First-principles data

Pd_i in amorphous WN, relaxation started from the biggest holes in the network, averaged over sites
functional: r²SCAN
remark: this method missed its lab check; a learned potential made the glass; the glass settled further at some sites; other atoms move most in some hops; single hops understate the barrier to diffusion
barrier of the easiest single hop: 1.45 eV
solution energy at the easiest hop's saddle (against bulk Pd): 2.33 eV

gaseous CoI(CO), name: carbonyliodocobalt
functional: B2GP-PLYP-D3(BJ)//ωB97X-D3(BJ)
remark: not checked against measurements
adiabatic electron affinity: 1.41 eV

CH₂C(C)NH₂* dissociation to CH₂CC* + NH₂* on β-Mo₂N(001) (Mo/N termination)
functional: rev-vdW-DF2
remark: not checked against measurements; the program warned about an electronic state
reaction energy (each species adsorbed separately): -0.37 eV

initially bare diamond(100), with symmetric dimers (2×1), after adsorbing 2.0 F per nm², reaction F(g) → F(surface), 1.01 nm² cell
functional: HSE06//r2SCAN+rVV10
remark: r2SCAN+rVV10 missed its lab check on metals; r2SCAN+rVV10's magnetism here may be an artefact
mean reaction energy (from zero up to this coverage): -4.70 eV

a C dangling bond (backed by three Si) near the interface of SiO2 on the polar faces of 4H-SiC (model 2), 0.8 Å into the 4H-SiC from interface 2, the C face, (000-1), of 4H-SiC against SiO2, total charge 0, reaction: C• + H2 → C-H + H
functional: HISS
remark: one path at one site in one model; the same calculation in HSE06 missed its lab check
forward barrier: 0.96 eV
reverse barrier: 0.82 eV
reaction energy (final less initial state): 0.14 eV

β-trisilicon tetranitride in P6₃/m, no. 176, native silicon interstitial (Siᵢ), charge -1, spin 1/2, about Cs symmetry, nucleus: N with 4 Si at 1.80 to 2.08 Å, 2.08 Å from the atom with the most spin
functional: HSE
isotropic ¹⁴N hyperfine coupling a: -1.07 MHz
axial ¹⁴N hyperfine coupling b (A∥ = a + 2b): 0.79 MHz
quadrupole coupling eQVzz/h of ¹⁴N: -1.12 MHz
field-gradient asymmetry η: 0.04
net spin on the atom (in its Voronoi cell): 0.022 electrons
net p spin on the atom (in its PAW sphere): 0.002 electrons

amorphous InGaZnO4 (cooled at 270 K/ps), O atom (bonded to 2 In and 1 Zn at 1.92 to 2.20 Å), defect-free, quenched sample 1
functional: LAK on r2SCAN geometries
remark: such values missed their lab check; a learned potential made the glass
quadrupole coupling C_Q of ¹⁷O: 3.61 MHz

bare Ru(0001) versus amorphous TiO2 with 4.1 OH per nm², initial uptake of (1,3-cyclohexadiene)(p-cymene)ruthenium with no inhibitor, precursor at 10 Pa
functional: transition-state theory on optB88-vdW//r2SCAN+rVV10 (no better than guessing on published processes)
remark: r2SCAN+rVV10 missed its lab check on sticking probabilities; first steps on ideal surfaces, not a film's selectivity; one patch of a glass that a learned potential made; the limits are for a further step that takes 1 s or no time; this approach missed its lab check on selectivity; uptake on Ru(0001) may be too high; uptake on TiO2 may be too low
lower limit of log10 of the uptake rate on Ru(0001) over that on TiO2 (250 °C): 0.0
lower limit of log10 of the uptake rate on Ru(0001) over that on TiO2 (350 °C): 0.0
upper limit of log10 of the uptake rate on Ru(0001) over that on TiO2 (250 °C): 1.8
upper limit of log10 of the uptake rate on Ru(0001) over that on TiO2 (350 °C): 4.8

the gas-phase dissociative ionization e⁻ + IrO2Cl2 → IrO2Cl + Cl⁺ + 2 e⁻
functional: B2GP-PLYP-D3(BJ)//ωB97X-D3(BJ)
remark: not checked against measurements; spin-contaminated
thermochemical threshold energy at 0 K: 13.79 eV

non-crystalline In-Zn oxide of metal composition In:Zn = 1:1, Zn atom (bonded to 5 O; 2.11 Å from the defect) at an O vacancy (charge +2; the missing O was bonded to 3 In and 1 Zn; nearest metals Zn at 2.1 Å, In at 2.2 Å, In at 2.5 Å, In at 2.7 Å and Zn at 3.4 Å)
functional: LAK on r2SCAN geometries
remark: such values missed their lab check; a learned potential made the glass
quadrupole coupling C_Q of ⁶⁷Zn: -21.6 MHz

the reaction CH2CH* → CH2C* + H* on Mo(111)
functional: optB88-vdW//rev-vdW-DF2
remark: not checked against measurements
reaction energy (each species adsorbed separately): -0.42 eV

bare Ru(0001) surface, reaction Hf(NMe2)4 → C8H23HfN4* + H* (by C-H scission; Hf(NMe2)4 = tetrakis(dimethylamido)hafnium) at a full inhibitor layer of trimethoxy(propyl)silane (bound by Si(nPr)(OMe)3 → SiC6H15O3* + ½ H2; 1.9 per nm²), 1.57 nm² supercell, gas pressure 10 Pa
functional: transition-state theory on optB88-vdW//r2SCAN+rVV10
remark: not checked against measurements; with estimated vibrations
Arrhenius activation energy of the reaction from the adsorbed state (250 °C): 1.30 eV
log10 of the rate constant of the reaction from the adsorbed state in s⁻¹ (250 °C): -3.9
log10 of the reverse rate constant in s⁻¹ (250 °C): 6.2
log10 of the reaction probability per collision (250 °C): -14.8

dissociative electron attachment to gas-phase ReOF₃ yielding O⁻ and ReF₃
functional: CCSD(T)//ωB97X-D3(BJ)
remark: not checked against measurements
thermochemical threshold energy at 0 K: 4.81 eV

NiCl₂(101̄4) with an extra NiCl₂ formula unit, reaction Ni(acac)* + Cl* + Hacac(g) → Ni(acac)2* + HCl(g) at the added Ni atom (originally bonded to 4 Cl), 1.44 nm^2 surface supercell
functional: ωB97M-V//r2SCAN+rVV10
remark: not checked against measurements
reaction energy of the ligand's uptake: -0.36 eV

amorphous Ga-Zn oxide (Ga:Zn = 5:1), O atom (bonded to 3 Ga; 2.48 Å from the defect) at an O vacancy (charge 0; the missing O was bonded to 3 Ga; nearest metals Ga at 1.6 Å, Ga at 1.6 Å, Ga at 2.3 Å, Ga at 3.3 Å and Ga at 3.7 Å)
functional: HSE06 on r2SCAN geometries
remark: such values missed their lab check; a learned potential made the glass
quadrupole coupling C_Q of ¹⁷O: 5.30 MHz

CHC(O)CF(O)O* dissociation to CHC(O)CFO* + O* at the (111) surface of copper
functional: harmonic transition-state theory on optB88-vdW//rev-vdW-DF2
remark: the same calculation in rev-vdW-DF2 missed its lab check on barriers
log10 of the forward rate constant in s⁻¹ (200 °C): 10.1
log10 of the forward rate constant in s⁻¹ (300 °C): 10.6
log10 of the forward rate constant in s⁻¹ (400 °C): 11.0
log10 of the backward rate constant in s⁻¹ (300 °C, per site at unit coverages): 5.1

Rh_4 on clean AlN(101̄0), lowest-lying isomer found, unreacted with the support
functional: HSE06+D3(BJ)//r2SCAN+rVV10
remark: the same calculation in r2SCAN+rVV10 missed its lab check; a larger cell may hold a lower, longer shape
binding energy per atom against isolated adatoms (positive if bound): 0.49 eV
binding energy per atom against free atoms (positive if bound): 3.68 eV
energy to split into adsorbed clusters of 2 and 2 atoms: 0.46 eV

gas-phase proton-transfer reaction SiBr₄ + HCl → SiBr₃Cl + HBr
functional: ωB97X-D3(BJ)
Si-Br distance (reacting bond in the first reactant): 2.18 Å
Si-Br Mayer bond order (reacting bond in the first reactant): 1.26
Hirshfeld charge on the Si in the first reactant: 0.25 e
H-Cl distance (reacting bond in the second reactant): 1.28 Å
H-Cl Mayer bond order (reacting bond in the second reactant): 0.99

Σ17 (530)[001] symmetric tilt grain boundary in β-Sn
functional: RPBE
remark: not checked against measurements; the work of separation may be too high; may depend on the cell's size; the boundary is a wide layer
work of separation: 0.46 J/m²

anatase titanium(IV) oxide, cerium dopant on a titanium site (CeTi), chemical potentials referenced to the elemental phases
functional: rev-vdW-DF2 with HSE06 band edges
remark: not checked against measurements
formation energy with Fermi level in mid gap: 0.88 eV
most stable charge with Fermi level in mid gap: 0.00 e

TiSi₂(s) formation via TiF₄(g) + 4 SiH₃N(CH₃)₂(g) → TiSi₂(s) + 4 CH₃NCH₂(g) + 2 SiF₂(g) + 8 H₂(g)
functional: optB88-vdW//rev-vdW-DF2
remark: this method missed its lab check, putting depositions too far uphill
electronic reaction energy: 7.79 eV
reaction free energy with each gas at 1 bar (200 °C): 1.35 eV
reaction free energy with each gas at 1 bar (300 °C): 0.22 eV
reaction free energy with each gas at 1 bar (400 °C): -0.92 eV

aqueous cleavage of the Si-H bond of Si(BH3⁻)(SiH3)(OH)-H (a cluster model of silicon with boron) by water, pure water, 3 explicit water molecules added, direct reaction, no adduct formed
functional: ωB97M-V/SMD//B3LYP-D4
remark: this method missed its lab check
gas-phase electronic part of the Gibbs energy barrier at 25 °C: 105.6 kJ/mol
continuum solvation part of the Gibbs energy barrier at 25 °C: 3.6 kJ/mol
zero-point part of the Gibbs energy barrier at 25 °C: -7.9 kJ/mol
thermal enthalpy part of the Gibbs energy barrier at 25 °C: -4.4 kJ/mol
entropic (-TΔS) part of the Gibbs energy barrier at 25 °C: 51.1 kJ/mol

gaseous SiF2(OiPr), name: difluoro(isopropoxo)silicon
functional: ωB97M-V without VV10//ωB97X-D3(BJ)
remark: not checked against measurements
mean static electronic polarizability: 10.3 Å³

gas-phase dissociation ZnCl(acac)⁻ → Zn(acac)⁻ + Cl, acac: acetylacetonato
functional: ωB97M-V//ωB97X-D3(BJ)
remark: not checked against measurements
dissociation energy at 0 K: 3.81 eV

ruthenium monoaluminide (RuAl) in Pm3̄m, no. 221, helium interstitial defect (Heᵢ), most stable position, He coordination: 2 Ru + 4 Al
functional: r²SCAN
vibrational energy ħω of He in the fixed host (lowest of three modes): 50 meV
vibrational energy ħω of He in the fixed host (middle of three modes): 50 meV
vibrational energy ħω of He in the fixed host (highest of three modes): 96 meV

a-In–Ga–Zn–O with cation ratio In:Ga:Zn = 5:1:3, O atom (bonded to 1 In and 3 Zn at 1.91 to 2.12 Å), defect-free quenched configuration #1
functional: LAK on r2SCAN geometries
remark: such values missed their lab check; a learned potential made the glass
quadrupole coupling C_Q of ¹⁷O: 2.00 MHz

Σ11 (441)/(-2-25)[1-10] asymmetric tilt grain boundary in rock-salt MgO
functional: r²SCAN
radius of the largest interstitial hole, to the nearest nucleus: 2.63 Å

C₂H₆ adsorbed on the Al-terminated (110) surface of γ-TiAl
functional: rev-vdW-DF2
remark: this method missed its lab check on binding energies
harmonic free energy of adsorption at 10 Pa (200 °C): 0.75 eV
harmonic free energy of adsorption at 10 Pa (300 °C): 0.93 eV
harmonic free energy of adsorption at 10 Pa (400 °C): 1.11 eV

W(CO)₆ on the OH/H-terminated Si₀.₅Ge₀.₅(100) surface (OH on each dimer's Si, H on its Ge, on alternate sides of the row), not dissociated, surface concentration 0.82E14 cm-2
functional: ωB97M-V//r2SCAN+rVV10
remark: not checked against measurements; one random arrangement of the alloy
adsorption energy (negative if bound): -0.70 eV

α-Al2O3 in R-3c, Ga on Al's site next to a vacancy of O, charge 0, atom: Ga with 4 O at 1.96 to 2.23 Å, part of the defect
functional: HSE06 ΔSCF on r2SCAN geometries
remark: such values missed their lab check, which had only other elements
core-level Ga 2p binding-energy shift (relative to Ga on Al's site at charge 0): -0.45 eV

a-In–Ga–Zn–O with cation ratio In:Ga:Zn = 1:3:6, hydroxyl's O at interstitial H (charge +1)
functional: r2SCAN with half a core hole
remark: such values missed their lab check; a learned potential made the glass; some sites aren't minima in HSE06; some sites include a lasting rearrangement of the glass
onset of the O K-edge absorption (where the cross-section reaches 0.25 Mb, with 1 eV broadening, calibrated to ZnO's measured peak, mean over 15 sites): 533.76 eV
onset of the O K-edge absorption (where the cross-section reaches 0.25 Mb, with 1 eV broadening, calibrated to ZnO's measured peak, lowest of 15 sites): 532.99 eV
onset of the O K-edge absorption (where the cross-section reaches 0.25 Mb, with 1 eV broadening, calibrated to ZnO's measured peak, highest of 15 sites): 534.50 eV
scatter (1σ) of the onset of the O K-edge absorption (over 15 sites): 0.44 eV
onset of the O K-edge absorption (where the cross-section reaches 0.25 Mb, with 1 eV broadening, calibrated to ZnO's measured peak, mean over the 3 sites where it's bonded to 1 Ga and 1 Zn): 534.10 eV
onset of the O K-edge absorption (where the cross-section reaches 0.25 Mb, with 1 eV broadening, calibrated to ZnO's measured peak, mean over the 3 sites where it's bonded to 1 In and 2 Zn): 533.27 eV

α-cristobalite SiO₂(101) surface with 4.9 single silanol groups per nm², band of the antisymmetric C-H stretch of CH3 bonded to In (4 modes per cell) at the reacting site after the step O-H* + InMe3 → O-InMe2* + CH4, supercell cross-section 1.6 nm²
functional: rev-vdW-DF2
remark: the product may have lower forms
mean length of the stretching bonds: 1.098 Å